When the complex formed by copper replacing zinc and tin replacing zinc in ZnO (charge +2, spin 1/2, about C1 symmetry) is calculated with DD-PBE0 on HSE06 geometries, the net unpaired spin on all copper atoms combined is 0.76 electrons, the net unpaired spin on all oxygen atoms combined is 0.22 electrons, the net unpaired spin on all tin atoms combined is 0.00 electrons and the net unpaired spin on all zinc atoms combined is 0.01 electrons.